First-principles data

Formula, System, Functional, Remark, log10(k_d/s⁻¹) for desorption at 200 °C, log10(k_d/s⁻¹) for desorption at 300 °C, log10(k_d/s⁻¹) for desorption at 400 °C
vtms adsorbed on Al/Cu-terminated θ-CuAl2(101), "vtms: vinyltrimethylsilane, SiC5H12", detailed balance with unit sticking on r2SCAN+rVV10//rev-vdW-DF2, the same calculation in rev-vdW-DF2 missed its lab check on binding energies, 7.4, 9.3, 10.5